Computed values

| formula | space group | functional | calculated direct gap Eg^dir [eV] |
|---|---|---|---|
| BaSeF | Cmce, no. 64 | hybrid DFT (HSE06) | 2.62 |
| KCuZrTe3 | Pnma, no. 62 | hybrid DFT (HSE06) | 0.64 |